Simulation summary

Calculations on a random substitutional alloy of Au0.25Fe0.75 (Im-3m) with r2SCAN yield a ΔE_mix of 87.1 meV per atom, an enthalpic interaction parameter of 0.465 eV per shared site, a net spin moment ms of 2.15 Bohr magnetons per atom, a density ρ of 11.24 g/cm³ and a volume expansion relative to Vegard's rule of 2.8 %.
With r2SCAN+U, we obtain for a random substitutional alloy of V1.5In0.5O3 (C2/c) a ΔE_mix of 39.1 meV per atom, an enthalpic interaction parameter of 0.521 eV per shared site, a net spin moment ms of 0.00 Bohr magnetons per atom, a density ρ of 5.59 g/cm³ and a volume expansion relative to Vegard's rule of 0.5 %.